First-principles data

HSE06 gives Cl6HfLiTl (#163) a computed Eg^dir of 4.58 eV, a computed energy gap including spin-orbit interaction of 4.21 eV and a computed minimum direct band gap with spin-orbit coupling of 4.43 eV.
r²SCAN+U predicts that inverse trirutile Cr2O6Te has an ab-plane effective electron mass of 0.85 m₀ and an electron effective mass along [001] of 6.8 m₀.
HSE06 predicts that KMnO4 (#62) has a computed Eg^dir of 3.35 eV and a computed energy gap including spin-orbit interaction of 3.32 eV.
r²SCAN shifted to the HSE06 gap gives Na2CaV4O12 (P4/nbm) a static refractive index n(0) of 1.95, a high-frequency dielectric constant ε∞ of 3.79, a refractive index at 589 nm of 2.00, an optical birefringence (λ → ∞) of 0.031, a 589 nm birefringence of 0.025 and an Abbe number Vd of 23.
r2SCAN predicts that CuFeSc4 (#123) has a maximum spin moment within an atomic sphere of 2.33 μB.
r2SCAN gives RhRu5Ta2 (#55) a total DOS at the Fermi energy calculated with SOC of 0.99 per eV per atom and a cohesive energy including spin-orbit coupling of 6.63 eV atom⁻¹.
r2SCAN gives Hf2AgN (Cmcm) a silver electric field gradient (Vzz) of 11.2 ×10²¹ V/m², a ηQ(Ag) of 0.08, a nitrogen electric field gradient (Vzz) of -0.37 ×10²¹ V/m², a ηQ(N) of 0.08, a N quadrupolar coupling constant CQ (absolute value) of 0.183 MHz and a highest ν_NQR(N) of 0.141 MHz.
r2SCAN predicts that LaMgSn (#194) has a width of the energy range where the principal components of Re ε differ in sign of 0.00 eV and a ⟨ε2^inter⟩ (800–2500 nm) of 20.
r2SCAN predicts that AlGa2In (#123) has a volume-normalized absorption cross section of a small nanosphere in water (400–700 nm) of 2.0 μm²/μm³ and a volume-normalized absorption cross section of a small nanosphere in water (700–1350 nm) of 0.64 μm²/μm³.
r²SCAN+rVV10 gives tetradymite (Bi14S8Te13) a mean atoms-in-molecules (AIM) basin volume for Bi of 25.2 Å^3, a mean atoms-in-molecules (AIM) basin volume for Te of 40.8 Å^3 and a mean atoms-in-molecules (AIM) basin volume for S of 28.7 Å^3.
r²SCAN with spin–orbit coupling gives CaSc2Se4 (#10) a band gap Eg including spin-orbit coupling (r2SCAN) of 0.92 eV.
r2SCAN gives IrNb2Zr (#216) an elastic constant C11 of 332 GPa, an elastic constant C12 of 131 GPa and an elastic constant C44 of 61.1 GPa.
r2SCAN predicts that Ca3In4Mg2 (#12) has an interband ε2 at 0.5 eV of 33, an interband ε2 at 0.75 eV of 28, an interband ε2 at 1 eV of 32, an interband ε2 at 1.25 eV of 35, an interband ε2 at 1.5 eV of 42 and an interband ε2 at 2 eV of 22.
HSE06 predicts that BrHTl (#71) has a computed Eg^dir of 3.28 eV, a computed energy gap including spin-orbit interaction of 2.95 eV and a computed minimum direct band gap with spin-orbit coupling of 3.08 eV.
HSE06 predicts that C7H5Cl2NS (P21/c) has a computed electronic band gap of 3.8 eV.
r2SCAN predicts that Cr3P (#82) has a mean atoms-in-molecules (AIM) basin volume for Cr of 11.6 Å^3 and a mean atoms-in-molecules (AIM) basin volume for P of 16.7 Å^3.